First-principles data

- trigonal Au₃Pd₂Cu₂Al₂ (P3m1), uniaxial strain ∥ [0001]: +0.75%: PBEsol average transverse strain -0.226 %